Computed values

compound & space group & system & method & remark & surface energy [J m⁻²] \\
\hline
Sc$_{4}$Ir$_{2}$Rh & R-3m & (0001) surface plane, 21.9 Å thick layer & HSE12s & doubtful: it includes the strain energy of another functional's geometry & 1.2 \\
TiNbWAl & F-43m & (110) surface plane, 11.2 Å thick layer & PET-OMat-S (machine-learned potential) & - & 2.1 \\
CaBiO$_{2}$Cl & P2$_{1}$/m & (010) surface plane, 8.2 Å thick layer & r²SCAN & - & 0.6 \\
Ba$_{2}$Bi & I4/mmm & (100) surface plane, 5.2 Å thick layer & r²SCAN & - & 0.3 \\
FeCo$_{4}$ & I4/m & (100) surface plane, 9.4 Å thick layer & r²SCAN+rVV10 & doubtful: it includes the strain energy of another functional's geometry & 3.1 \\
Mg$_{4}$La$_{2}$PtPd & Amm2 & (010) surface plane, 8.5 Å thick layer & HSE06 & doubtful: it includes the strain energy of another functional's geometry & 1.0 \\
Fe2Sb3 & R-3c & (10-11) surface, 5.2 Å film & PBEsol & - & 0.7 \\
TiIn$_{2}$ & Cmmm & (100) surface plane, 8.5 Å thick layer & BEEF-vdW & doubtful: it includes the strain energy of another functional's geometry & 0.8 \\